The reaction [C2H3O2]* + Ru(EtCp)(NC4H4) → EtCp* + [C2H3O2]Ru(NC4H4) (Ru(EtCp)(NC4H4) = (ethylcyclopentadienyl)(pyrrolyl)ruthenium) at a full inhibitor layer of acetic acid (bound by AcOH + NH2* → C2H3O2* + NH3; 4.3 per nm²) on amorphous Si3N4 with 4.3 NH2 and 4.3 NH per nm² (1.16 nm² cell, gas at 10 Pa) was studied in transition-state theory on optB88-vdW//r2SCAN+rVV10 (remark: not checked against measurements; from a constrained structure, not a true saddle; its edge-sharing tetrahedra may be unusually reactive; one patch of a glass that a learned potential made; the slab has a lower form; with estimated vibrations), where its log10 of the surface reaction rate constant relative to the adsorbed state, k in s⁻¹, T = 250 °C equals -40.1. Within transition-state theory on rev-vdW-DF2//r2SCAN+rVV10, the reaction MoOF3* + H2 → MoHF3(OH)* on SiOCH modeled as methylated amorphous SiO$_2$ with 2.8 Si-CH$_3$ and 1.4 OH groups per nm², following O-H* + MoOF$_4$ → O-MoOF$_3$* + HF (1.45 nm² slab cell, gas phase at 10 Pa) (remark: not checked against measurements; one patch of a glass that a learned potential made; the adsorbed and transition states count from slightly different forms of the surface; the reference surface relaxed to a lower form; the slab may have a lower form; with estimated vibrations) is found to have a log10 of the surface reaction rate constant relative to the adsorbed state, k in s⁻¹, T = 250 °C of -9.2. The reaction [C6H6N]* + Ru(EtCp)2 → EtCp* + [C6H6N]Ru(EtCp) (Ru(EtCp)2 = bis(ethylcyclopentadienyl)ruthenium) at a full inhibitor layer of aniline (bound by aniline + OH* → C6H6N* + H2O; 4.2 per nm²) on amorphous HfO$_2$ surface with an OH density of 6.7 nm⁻² (1.19 nm² slab cell, gas phase at 10 Pa) was studied in transition-state theory on HSE06-D3(BJ)//r2SCAN+rVV10 (remark: not checked against measurements; from a constrained structure, not a true saddle; one patch of a glass that a learned potential made; with estimated vibrations), where its log10 of the surface reaction rate constant relative to the adsorbed state, k in s⁻¹, T = 250 °C equals -45.8. The reaction O-H* + MoO2Br2 → O-MoO2Br* + HBr at a full inhibitor layer of aniline (bound by aniline + OH* → C6H6N* + H2O; 4.5 per nm²) on amorphous Al2O3 with 7.2 OH per nm² (1.11 nm² cell, gas at 10 Pa) was studied in transition-state theory on HSE06-D3(BJ)//r2SCAN+rVV10 (remark: not checked against measurements; from a constrained structure, not a true saddle; one patch of a glass that a learned potential made; the slab has a lower form; the top may be a constrained point on the way into the layer; with estimated vibrations), where its log10 of the surface reaction rate constant relative to the adsorbed state, k in s⁻¹, T = 400 °C equals 1.1.